reaction Rh(acac)3(g) + 9 O2(g) → Rh(s) + 9 CO2(g) + 6 CO(g) + 21/2 H2(g), acac: acetylacetonate | r2SCAN+rVV10//rev-vdW-DF2 (remark: this method missed its lab check, putting depositions too far uphill) | electronic reaction energy ΔE_r -24.01 eV | thermodynamic driving force as ΔG of reaction at 200 °C, each gas at 1 bar -36.11 eV | thermodynamic driving force as ΔG of reaction at 300 °C, each gas at 1 bar -38.17 eV | thermodynamic driving force as ΔG of reaction at 400 °C, each gas at 1 bar -40.24 eV
reaction MoCp(CO)2(NO)(g) + 3 NH3(g) → Mo(s) + 4 HCN(g) + 3 CO(g) + 5 H2(g) | optB88-vdW//rev-vdW-DF2 (remark: this method missed its lab check, putting depositions too far uphill) | electronic reaction energy ΔE_r 8.86 eV | thermodynamic driving force as ΔG of reaction at 200 °C, each gas at 1 bar 2.10 eV | thermodynamic driving force as ΔG of reaction at 300 °C, each gas at 1 bar 0.97 eV | thermodynamic driving force as ΔG of reaction at 400 °C, each gas at 1 bar -0.16 eV
reaction IrH(CO)4(g) + 9/2 H2O2(g) → Ir(s) + 4 CO2(g) + 5 H2O(g) | RPBE//rev-vdW-DF2 (remark: this method missed its lab check, putting depositions too far uphill) | electronic reaction energy ΔE_r -15.91 eV | thermodynamic driving force as ΔG of reaction at 200 °C, each gas at 1 bar -17.74 eV | thermodynamic driving force as ΔG of reaction at 300 °C, each gas at 1 bar -18.13 eV | thermodynamic driving force as ΔG of reaction at 400 °C, each gas at 1 bar -18.50 eV
reaction Ru(cymene)(chd)(g) → Ru(s) + cyclo[C(C(CH2)(CH3))CHCHC(CH3)CHCH](g) + C6H6(g) + 2 H2(g), chd: 1,3-cyclohexadiene, cymene: p-cymene | rev-vdW-DF2 (remark: this method missed its lab check, putting depositions too far uphill) | electronic reaction energy ΔE_r 0.44 eV | thermodynamic driving force as ΔG of reaction at 200 °C, each gas at 1 bar -2.15 eV | thermodynamic driving force as ΔG of reaction at 300 °C, each gas at 1 bar -2.60 eV | thermodynamic driving force as ΔG of reaction at 400 °C, each gas at 1 bar -3.04 eV
reaction Ti(C6H6)2(g) + AlH3(N(CH3)3)(g) → TiAl(s) + 11/6 C6H6(g) + N(CH3)3(g) + CH4(g) | RPBE//rev-vdW-DF2 (remark: this method missed its lab check, putting depositions too far uphill) | electronic reaction energy ΔE_r -2.62 eV | thermodynamic driving force as ΔG of reaction at 200 °C, each gas at 1 bar -3.60 eV | thermodynamic driving force as ΔG of reaction at 300 °C, each gas at 1 bar -3.84 eV | thermodynamic driving force as ΔG of reaction at 400 °C, each gas at 1 bar -4.08 eV
the reaction 2 Ni(acac)2(g) + 1/2 Si2Cl6(g) + 7/2 H2(g) → Ni2Si(s) + 4 CH3C(O)CHCCH2(g) + 3 HCl(g) + 4 H2O(g), acac: acetylacetonate | r2SCAN+rVV10//rev-vdW-DF2 (remark: this method missed its lab check, putting depositions too far uphill) | electronic reaction energy ΔE_r 8.31 eV | thermodynamic driving force as ΔG of reaction at 200 °C, each gas at 1 bar 3.38 eV | thermodynamic driving force as ΔG of reaction at 300 °C, each gas at 1 bar 2.39 eV | thermodynamic driving force as ΔG of reaction at 400 °C, each gas at 1 bar 1.42 eV
reaction Ti(CH3)Cl3(g) + 9/2 [Al(CH3)2Cl]2(g) → Al3Ti(s) + 6 Al(CH3)Cl2(g) + 13 CH3(g) | rev-vdW-DF2 (remark: this method missed its lab check, putting depositions too far uphill) | electronic reaction energy ΔE_r 28.57 eV | thermodynamic driving force as ΔG of reaction at 200 °C, each gas at 1 bar 17.61 eV | thermodynamic driving force as ΔG of reaction at 300 °C, each gas at 1 bar 15.63 eV | thermodynamic driving force as ΔG of reaction at 400 °C, each gas at 1 bar 13.67 eV
reaction Pt(CH3)3Cp(g) + SiH4(g) → PtSi(s) + CpH(g) + 3/2 C2H4(g) + 3 H2(g) | r2SCAN+rVV10//rev-vdW-DF2 (remark: this method missed its lab check, putting depositions too far uphill) | electronic reaction energy ΔE_r -1.13 eV | thermodynamic driving force as ΔG of reaction at 200 °C, each gas at 1 bar -3.45 eV | thermodynamic driving force as ΔG of reaction at 300 °C, each gas at 1 bar -3.87 eV | thermodynamic driving force as ΔG of reaction at 400 °C, each gas at 1 bar -4.28 eV
the reaction Ni(CO)4(g) + 2 SiH3N(CH3)2(g) → NiSi2(s) + 2 CH3NCH2(g) + 4 CO(g) + 4 H2(g) | optB88-vdW//rev-vdW-DF2 (remark: this method missed its lab check, putting depositions too far uphill) | electronic reaction energy ΔE_r 4.58 eV | thermodynamic driving force as ΔG of reaction at 200 °C, each gas at 1 bar -0.31 eV | thermodynamic driving force as ΔG of reaction at 300 °C, each gas at 1 bar -1.19 eV | thermodynamic driving force as ΔG of reaction at 400 °C, each gas at 1 bar -2.07 eV
the reaction 2 Ru(C6H6)(chd)(g) + 3 SiH2I2(g) → Ru2Si3(s) + 4 C6H6(g) + 5 H2(g) + 3 I2(g), chd: 1,3-cyclohexadiene | RPBE//rev-vdW-DF2 (remark: this method missed its lab check, putting depositions too far uphill) | electronic reaction energy ΔE_r -1.75 eV | thermodynamic driving force as ΔG of reaction at 200 °C, each gas at 1 bar -6.27 eV | thermodynamic driving force as ΔG of reaction at 300 °C, each gas at 1 bar -7.09 eV | thermodynamic driving force as ΔG of reaction at 400 °C, each gas at 1 bar -7.90 eV
reaction WF6(gas) + 7/4 Si2H6(gas) ⟶ WSi2(solid) + 3/2 SiF4(gas) + 21/4 H2(gas) | optB88-vdW//rev-vdW-DF2 (remark: this method missed its lab check, putting depositions too far uphill) | electronic reaction energy ΔE_r -5.96 eV | thermodynamic driving force as ΔG of reaction at 200 °C, each gas at 1 bar -7.95 eV | thermodynamic driving force as ΔG of reaction at 300 °C, each gas at 1 bar -8.33 eV | thermodynamic driving force as ΔG of reaction at 400 °C, each gas at 1 bar -8.71 eV
reaction 6 AlH3(N(CH3)3)(g) + Ru(CO)4(g) → RuAl6(s) + 6 N(CH3)3(g) + 4 CO(g) + 9 H2(g) | optB88-vdW//rev-vdW-DF2 (remark: this method missed its lab check, putting depositions too far uphill) | electronic reaction energy ΔE_r 0.97 eV | thermodynamic driving force as ΔG of reaction at 200 °C, each gas at 1 bar -6.55 eV | thermodynamic driving force as ΔG of reaction at 300 °C, each gas at 1 bar -7.99 eV | thermodynamic driving force as ΔG of reaction at 400 °C, each gas at 1 bar -9.45 eV
the reaction 6 Al(CH3CH(CH2)CH3)3(g) + 1/2 [ScI3]2(g) → Al3Sc(s) + 3 Al(CH3CH(CH2)CH3)2I(g) + 12 CH3C(CH2)CH3(g) + 6 H2(g) | r2SCAN+rVV10//rev-vdW-DF2 (remark: this method missed its lab check, putting depositions too far uphill) | electronic reaction energy ΔE_r 9.25 eV | thermodynamic driving force as ΔG of reaction at 200 °C, each gas at 1 bar -2.73 eV | thermodynamic driving force as ΔG of reaction at 300 °C, each gas at 1 bar -4.86 eV | thermodynamic driving force as ΔG of reaction at 400 °C, each gas at 1 bar -7.00 eV
net deposition reaction Mo(CO)6 (g) + 2 SiH3CH3 (g) -> MoSi2 (s) + 6 CO (g) + 2 H2 (g) + 2 CH4 (g) | rev-vdW-DF2 (remark: this method missed its lab check, putting depositions too far uphill) | electronic reaction energy ΔE_r 2.78 eV | thermodynamic driving force as ΔG of reaction at 200 °C, each gas at 1 bar -1.78 eV | thermodynamic driving force as ΔG of reaction at 300 °C, each gas at 1 bar -2.66 eV | thermodynamic driving force as ΔG of reaction at 400 °C, each gas at 1 bar -3.54 eV